Calculated properties

r²SCAN predicts that Ca₃AuAl₃Si₂ [P-62m] has a quadrupole coupling size (Al) of 4.27 MHz, a highest NQR line (Al) of 1.23 MHz, a field gradient Vzz (Si) of -4.52 ×10²¹ V/m² and a field gradient's asymmetry (Si) of 0.00.
r²SCAN gives Ti₂PdAu₆ [C2/m] a quadrupole coupling size (Pd) of 107 MHz and a highest NQR line (Pd) of 31.9 MHz.
r²SCAN predicts that NiGe [P4/nmm] has a quadrupole coupling size (Ge) of 45.1 MHz and a highest NQR line (Ge) of 7.51 MHz.
r²SCAN gives Am₂Pd₂Zn [Immm] a quadrupole coupling size (Zn) of 19.5 MHz and a highest NQR line (Zn) of 5.21 MHz.